DFT results

Task: estimate the DFT-PBEsol result for SmKO<sub>2</sub> (R-3m) (+2.25% [11-20] uniaxial strain, lateral dimensions fixed).
Answer: average nearest-neighbor distance ⟨d<sub>NN</sub>⟩ 2.456 angstrom, d<sub>min</sub>(K–first shell) 2.801 angstrom and distance from potassium to the furthest atom in its first coordination sphere 2.830 angstrom

Task: estimate the AM05 result for SnPbLi<sub>2</sub>S<sub>2</sub>Se<sub>2</sub> (P-42<sub>1</sub>m) (remark: doubtful: it includes the strain energy of another functional's geometry).
Answer: ΔE relative to the C2 configuration -6.908 meV/atom

Task: estimate the GW (G0W0 from r2SCAN) result for InScO<sub>3</sub> (Pmn2<sub>1</sub>).
Answer: calculated energy gap 3.8 eV

Task: estimate the DFT-r2SCAN result for PdRuZr<sub>4</sub> (P4/mmm).
Answer: V/N 20 Å^3/atom

Task: estimate the DFT-PBEsol result for Co<sub>7</sub>Cu<sub>5</sub> (P3m1).
Answer: heat of formation 0.1 eV atom⁻¹

Task: estimate the PBEsol+DMFT result for In<sub>3</sub>Cu<sub>4</sub>Pd (P3m1).
Answer: calculated energy gap 0.0 eV

Task: estimate the r2SCAN+rVV10 result for ordered PbS<sub>0.5</sub>Se<sub>0.5</sub> (R3m).
Answer: single-crystal elastic constant C33 50.88 GPa, single-crystal elastic constant C44 16.17 GPa and Poisson's ratio from the Hill-averaged bulk and shear moduli 0.322

Task: estimate the DFT-r2SCAN result for AuLaO<sub>3</sub> (Ama2) (constrained to the LaCuO<sub>3</sub> lattice).
Answer: calculated minimum direct energy gap 2.403 eV

Task: estimate the DFT-HSE06 result for Ge<sub>2</sub>Bi<sub>2</sub>S<sub>5</sub> (P-3m1) (P-3m1-ordered, unlike-pair fraction 14%).
Answer: calculated energy gap 0.0 eV

Task: estimate the r2SCAN+rVV10 result for InSc<sub>2</sub>S (R3m).
Answer: density of states N(E) averaged over approximately E<sub>F</sub> ± 0.2 eV 0.510 states/eV per atom and average Fermi velocity 3.818 10⁵ m/s

Task: estimate the DFT-PBEsol result for Pd8SeS (P-4) (-0.8% uniaxial strain along [100]).
Answer: density of states N(E) averaged over approximately E<sub>F</sub> ± 0.2 eV 0.478 states/eV per atom, strain energy 0.425 meV/atom and stress along the uniaxial loading direction (positive for tension) -1.152 GPa

Task: estimate the DFT-r2SCAN result for Pd<sub>3</sub>AgNb<sub>6</sub> (Amm2).
Answer: calculated density 9.619 g/cm³, average nearest-neighbor distance ⟨d<sub>NN</sub>⟩ 2.769 angstrom, length of lattice vector a 4.683 angstrom, cell length b 4.686 angstrom, cell parameter along the c axis 15.49 angstrom and mean bond length between the Pd site and its 14 nearest neighbours 2.983 angstrom